Task: estimate the r2SCAN+rVV10 result for a C_As center in Ga3As2P in I-4m2, No. 119 (1 in 10).
Answer: theoretical largest spacing between adjacent energy levels near the Fermi level 1.440 eV and theoretical highest occupied to lowest unoccupied eigenvalue gap 0.000 eV

Task: estimate the DFT-LDA result for a (001) film of MgMnGe (about 13 Å thick).
Answer: largest local spin magnetic moment μ_spin 1.874 μB

Task: estimate the PBEsol+D3(BJ) result for 4H-tin disulfide.
Answer: volume per atom 21.1 A^3/atom

Task: estimate the SCAN result for a V_P^0 center (site 2 of 2) in MgSiP2O8 in Amm2, No. 38 (24-atom cell, from the pure elements) (remark: doubtful: it includes the strain energy of another functional's geometry).
Answer: energy of formation 12.93 eV

Q: What does DFT (r2SCAN) give for VPtNi in Pmmm (remark: doubtful: it includes the strain energy of another functional's geometry)?
A: The heat of formation is -0.44 eV per atom.

Task: estimate the DFT (PBEsol) result for CsKB6H6 in F-43m.
Answer: orientationally averaged electronic relative permittivity ε_r,∞ 2.898, long-wavelength refractive index n_∞ averaged over polarisation directions 1.702 and optical birefringence (extraordinary minus ordinary) 0.000

Task: estimate the DFT (PBE) result for Ga2ScAlO6 in Cm, No. 8.
Answer: average distance d_avg from Al to the 6 nearest atoms 1.983 Å and average distance d_avg from Sc to the 6 nearest atoms 2.109 Å

Q: What does PET-MAD-S 1.6 (machine-learned potential) give for the (10-10) surface of MoNbAs2 in P-3m1 (11.5 Å film)?
A: The surface energy σ is 1.42 J/m².

Task: estimate the HSE06@PBE result for the (100) surface of ZnSnO3 in C2/m (6.3 Å film).
Answer: electron affinity (EA) 5.37 eV

Task: estimate the PBE+D3 result for a (100) slab of beta-gallium oxide (17.9 Å film) (remark: doubtful: it includes the strain energy of another functional's geometry).
Answer: surface energy σ 0.70 J/m²

Task: estimate the BLYP result for the (100) surface of NiB in Cmcm (5.8 Å film).
Answer: E_vac − E_F 4.59 eV

Q: What does WC give for a (001) slab of bcc molybdenum (6.3 Å film)?
A: The E_vac − E_F is 3.92 eV.
Measurements on the (001) surface of Mo (Im-3m) find a work function of 4.4 eV (single crystal, (001) face).

Task: estimate the DFT-LDA result for a sheet of Hf3Se5Te in R3, No. 146 (1 layer) (remark: doubtful: the gap is so narrow that the bands may be inverted).
Answer: effective mass of electrons 0.29 m₀

Q: What does PW91 give for a (010) slab of SnGeO4 in Cmmm, No. 65 (6.6 Å film) (remark: doubtful: it includes the strain energy of another functional's geometry)?
A: The surface energy σ is 0.79 J/m².

Task: estimate the DFT (PBEsol) result for NaLiGa8 in C2/m.
Answer: shortest interatomic contact 2.441 Å

Task: estimate the DFT (r2SCAN) result for MgCd2SeTe2 in Cm.
Answer: unit cell dimension a 14.93 Å, b 4.520 Å, unit cell dimension c 6.353 Å, mass density 4.988 g/cm^3, mean nearest-neighbor separation 2.679 Å and conventional unit-cell parameter β 115.0 deg